First-principles data

Calculations on TaZnAl2 in I-4m2, No. 119 with HISS yield a second-order elastic constant C13 of 63.94 GPa, a second-order elastic constant C33 of 267.4 GPa, a second-order elastic constant C44 of 112.2 GPa, a Poisson's ratio (Hill) of 0.217, an isotropic aggregate VP of 5.791 km s⁻¹ and a transverse sound velocity vt of the polycrystalline aggregate of 3.480 km s⁻¹.
Calculations on LiScTe2 in R-3m, No. 166 with GGA-PBEsol yield a second-order elastic constant C13 of 21.95 GPa, a second-order elastic constant C33 of 59.56 GPa, a second-order elastic constant C44 of 22.04 GPa, a Poisson's ratio (Hill) of 0.239, an isotropic aggregate VP of 3.745 km s⁻¹ and a transverse sound velocity vt of the polycrystalline aggregate of 2.192 km s⁻¹.
Calculations on Li2NaAuO in P4/mmm with GGA-PBEsol yield a second-order elastic constant C13 of 19.28 GPa, a second-order elastic constant C33 of 82.43 GPa, a second-order elastic constant C44 of 22.67 GPa, a Poisson's ratio (Hill) of 0.262, an isotropic aggregate VP of 3.756 km s⁻¹ and a transverse sound velocity vt of the polycrystalline aggregate of 2.134 km s⁻¹.
Calculations on MgAuZn2 in P4/mmm with GGA-PBEsol yield a second-order elastic constant C13 of 76.27 GPa, a second-order elastic constant C33 of 123.2 GPa, a second-order elastic constant C44 of 31.57 GPa, a Drude plasma energy ħω_p averaged over directions of 8.939 eV, a ħω_p,ab of 9.048 eV and a ħω_p,c of 8.716 eV.
With GGA-PBEsol, we obtain for NaLiSn2F6 in R3, No. 146 a second-order elastic constant C13 of 6.42 GPa, a second-order elastic constant C33 of 20.04 GPa, a second-order elastic constant C44 of 6.65 GPa, a Poisson's ratio (Hill) of 0.325, an isotropic aggregate VP of 2.550 km s⁻¹ and a transverse sound velocity vt of the polycrystalline aggregate of 1.298 km s⁻¹.
Calculations on In3Al3P5As in P3m1, No. 156 with GGA-PBEsol yield a second-order elastic constant C13 of 39.66 GPa, a second-order elastic constant C33 of 148.9 GPa, a second-order elastic constant C44 of 29.24 GPa, a Poisson's ratio (Hill) of 0.290, an empirical-model Hv of 5.410 GPa and an isotropic aggregate VP of 5.569 km s⁻¹.
Calculations on AuSiP2 in P-4m2, No. 115 with GGA-PBEsol yield a second-order elastic constant C13 of 90.50 GPa, a second-order elastic constant C33 of 172.7 GPa, a second-order elastic constant C44 of 54.49 GPa, a Drude plasma energy ħω_p averaged over directions of 3.484 eV, a ħω_p,ab of 3.801 eV and a ħω_p,c of 2.744 eV.
With LDA, we obtain for Y2H2ClI3 in P3m1, No. 156 a second-order elastic constant C13 of 8.91 GPa, a second-order elastic constant C33 of 32.36 GPa, a second-order elastic constant C44 of 7.24 GPa and a Poisson's ratio (Hill) of 0.248.
With GGA-PBEsol, we obtain for ScGa2AlN4 in P-4m2 a second-order elastic constant C13 of 144.2 GPa, a second-order elastic constant C33 of 243.0 GPa, a second-order elastic constant C44 of 75.21 GPa, a Poisson's ratio (Hill) of 0.326, an isotropic aggregate VP of 7.604 km s⁻¹ and a transverse sound velocity vt of the polycrystalline aggregate of 3.867 km s⁻¹.
Calculations on Ba2LuO3F in P4/nmm with GGA-PBEsol yield a second-order elastic constant C13 of 60.48 GPa, a second-order elastic constant C33 of 147.8 GPa, a second-order elastic constant C44 of 30.95 GPa, a Poisson's ratio (Hill) of 0.307, an isotropic aggregate VP of 4.495 km s⁻¹ and a transverse sound velocity vt of the polycrystalline aggregate of 2.370 km s⁻¹.
With GGA-PBEsol, we obtain for Lu2YAlO6 in R-3, No. 148 a second-order elastic constant C13 of 56.55 GPa, a second-order elastic constant C33 of 208.4 GPa, a second-order elastic constant C44 of 51.70 GPa, a Poisson's ratio (Hill) of 0.280, an isotropic aggregate VP of 5.636 km s⁻¹ and a transverse sound velocity vt of the polycrystalline aggregate of 3.118 km s⁻¹.
With GGA-PBEsol, we obtain for Hf2CO in P4/mmm, No. 123 a second-order elastic constant C13 of 88.11 GPa, a second-order elastic constant C33 of 586.1 GPa, a second-order elastic constant C44 of 98.98 GPa, a Poisson's ratio (Hill) of 0.265, an isotropic aggregate VP of 5.657 km s⁻¹ and a transverse sound velocity vt of the polycrystalline aggregate of 3.200 km s⁻¹.
Calculations on CaIrRhO6 in P312, No. 149 with GGA-PBEsol yield a second-order elastic constant C13 of 67.27 GPa, a second-order elastic constant C33 of 92.45 GPa, a second-order elastic constant C44 of 42.32 GPa, a largest local magnetic moment (spin contribution) of 0.619 μ_B, a Poisson's ratio (Hill) of 0.320 and an isotropic aggregate VP of 5.000 km s⁻¹.
Calculations on TlMgScCl6 in P312, No. 149 with GGA-PBEsol yield a second-order elastic constant C13 of 14.70 GPa, a second-order elastic constant C33 of 19.46 GPa, a second-order elastic constant C44 of 8.62 GPa, a Poisson's ratio (Hill) of 0.318, an isotropic aggregate VP of 3.155 km s⁻¹ and a transverse sound velocity vt of the polycrystalline aggregate of 1.629 km s⁻¹.
Calculations on Sr2CaSe3 in P-3m1, No. 164 with LDA yield a second-order elastic constant C13 of 36.33 GPa, a second-order elastic constant C33 of 84.44 GPa, a second-order elastic constant C44 of 43.11 GPa, a Poisson's ratio (Hill) of 0.240, an isotropic aggregate VP of 4.576 km s⁻¹ and a transverse sound velocity vt of the polycrystalline aggregate of 2.676 km s⁻¹.
With rVV10, we obtain for AlSiS3 in P-31m, No. 162 a second-order elastic constant C13 of 8.17 GPa, a second-order elastic constant C33 of 37.97 GPa, a second-order elastic constant C44 of 4.29 GPa and a Poisson's ratio (Hill) of 0.283.
With N12, we obtain for ZrHfZn in I4mm, No. 107 a second-order elastic constant C13 of 97.83 GPa, a second-order elastic constant C33 of 128.0 GPa, a second-order elastic constant C44 of 82.73 GPa, a Poisson's ratio (Hill) of 0.316, an isotropic aggregate VP of 4.218 km s⁻¹ and a transverse sound velocity vt of the polycrystalline aggregate of 2.188 km s⁻¹.
With HSE06, we obtain for BeMg4SSe4 in R3m, No. 160 a second-order elastic constant C13 of 35.37 GPa, a second-order elastic constant C33 of 106.4 GPa, a second-order elastic constant C44 of 16.04 GPa, a Poisson's ratio (Hill) of 0.338, an isotropic aggregate VP of 5.044 km s⁻¹ and a transverse sound velocity vt of the polycrystalline aggregate of 2.493 km s⁻¹.
With BEEF-vdW, we obtain for RbY2InS4 in P-6m2, No. 187 a second-order elastic constant C13 of 22.49 GPa, a second-order elastic constant C33 of 77.64 GPa, a second-order elastic constant C44 of 19.53 GPa, a Poisson's ratio (Hill) of 0.261, an isotropic aggregate VP of 4.365 km s⁻¹ and a transverse sound velocity vt of the polycrystalline aggregate of 2.483 km s⁻¹.
With GGA-PBEsol, we obtain for BaScGaTe4 in P-42m, No. 111 a second-order elastic constant C13 of 17.51 GPa, a second-order elastic constant C33 of 57.66 GPa, a second-order elastic constant C44 of 7.51 GPa, a Poisson's ratio (Hill) of 0.324, an isotropic aggregate VP of 2.667 km s⁻¹ and a transverse sound velocity vt of the polycrystalline aggregate of 1.362 km s⁻¹.
With r²SCAN, we obtain for TaRhIr2 in P4/mmm, No. 123 a second-order elastic constant C13 of 235.5 GPa, a second-order elastic constant C33 of 525.5 GPa, a second-order elastic constant C44 of 247.9 GPa, a Poisson's ratio (Hill) of 0.245, an isotropic aggregate VP of 5.647 km s⁻¹ and a transverse sound velocity vt of the polycrystalline aggregate of 3.283 km s⁻¹.
Calculations on Cs2La2SSe3 in P3m1, No. 156 with GGA-PBEsol yield a second-order elastic constant C13 of 22.13 GPa, a second-order elastic constant C33 of 60.25 GPa, a second-order elastic constant C44 of 18.97 GPa, a Poisson's ratio (Hill) of 0.273, an isotropic aggregate VP of 3.501 km s⁻¹ and a transverse sound velocity vt of the polycrystalline aggregate of 1.956 km s⁻¹.
Calculations on Sc2Se3 (scandium(III) selenide) in R-3c, No. 167 with r²SCAN yield a second-order elastic constant C13 of 52.91 GPa, a second-order elastic constant C33 of 115.8 GPa, a second-order elastic constant C44 of 40.35 GPa, a Poisson's ratio (Hill) of 0.300, an isotropic aggregate VP of 5.110 km s⁻¹ and a transverse sound velocity vt of the polycrystalline aggregate of 2.731 km s⁻¹.
Calculations on CsPbBiI6 in P312, No. 149 with GGA-PBEsol yield a second-order elastic constant C13 of 6.49 GPa, a second-order elastic constant C33 of 4.85 GPa, a second-order elastic constant C44 of 3.69 GPa, a Poisson's ratio (Hill) of 0.362, an isotropic aggregate VP of 1.414 km s⁻¹ and a transverse sound velocity vt of the polycrystalline aggregate of 0.657 km s⁻¹.
Calculations on AgInCl4 in I-4, No. 82 with HSE06 (remark: doubtful: it relaxed to a cell whose proportions differ from the given one's by over 8%) yield a second-order elastic constant C13 of 3.11 GPa, a second-order elastic constant C33 of 6.41 GPa, a second-order elastic constant C44 of 2.35 GPa, a Poisson's ratio (Hill) of 0.264, an isotropic aggregate VP of 1.209 km s⁻¹ and a transverse sound velocity vt of the polycrystalline aggregate of 0.684 km s⁻¹.
With LDA, we obtain for Cd2SnSiN4 in I-4, No. 82 a second-order elastic constant C13 of 137.6 GPa, a second-order elastic constant C33 of 202.9 GPa, a second-order elastic constant C44 of 103.4 GPa, a Poisson's ratio (Hill) of 0.308, an isotropic aggregate VP of 6.220 km s⁻¹ and a transverse sound velocity vt of the polycrystalline aggregate of 3.276 km s⁻¹.
Calculations on BaSr3Te4 in P4/mmm, No. 123 with rev-vdW-DF2 yield a second-order elastic constant C13 of 9.90 GPa, a second-order elastic constant C33 of 87.73 GPa, a second-order elastic constant C44 of 15.45 GPa, a Poisson's ratio (Hill) of 0.239, an isotropic aggregate VP of 3.671 km s⁻¹ and a transverse sound velocity vt of the polycrystalline aggregate of 2.149 km s⁻¹.
Calculations on BeMg3Te4 in I-42m, No. 121 with GGA-PBEsol yield a second-order elastic constant C13 of 34.44 GPa, a second-order elastic constant C33 of 54.00 GPa, a second-order elastic constant C44 of 20.79 GPa, a Poisson's ratio (Hill) of 0.332, an isotropic aggregate VP of 3.901 km s⁻¹ and a transverse sound velocity vt of the polycrystalline aggregate of 1.958 km s⁻¹.
With HSE06, we obtain for VMnAl in I4mm, No. 107 a second-order elastic constant C13 of 119.3 GPa, a second-order elastic constant C33 of 293.3 GPa, a second-order elastic constant C44 of 134.1 GPa, a Poisson's ratio (Hill) of 0.233, an isotropic aggregate VP of 7.853 km s⁻¹ and a transverse sound velocity vt of the polycrystalline aggregate of 4.631 km s⁻¹.
With GGA-PBEsol, we obtain for W2MoNi in P4/mmm, No. 123 a second-order elastic constant C13 of 257.4 GPa, a second-order elastic constant C33 of 326.2 GPa, a second-order elastic constant C44 of 151.2 GPa, a Drude plasma energy ħω_p averaged over directions of 7.227 eV, a ħω_p,ab of 7.290 eV and a ħω_p,c of 7.098 eV.
With PBEsol+U, we obtain for Li2BaTiO4 in I-42m a second-order elastic constant C13 of 48.56 GPa, a second-order elastic constant C33 of 116.4 GPa, a second-order elastic constant C44 of 23.68 GPa, a Poisson's ratio (Hill) of 0.321, an isotropic aggregate VP of 5.450 km s⁻¹ and a transverse sound velocity vt of the polycrystalline aggregate of 2.799 km s⁻¹.
With GGA-PBEsol, we obtain for NbW3 in P4/mmm, No. 123 a second-order elastic constant C13 of 185.0 GPa, a second-order elastic constant C33 of 477.2 GPa, a second-order elastic constant C44 of 116.5 GPa, a Drude plasma energy ħω_p averaged over directions of 7.430 eV, a ħω_p,ab of 7.417 eV and a ħω_p,c of 7.455 eV.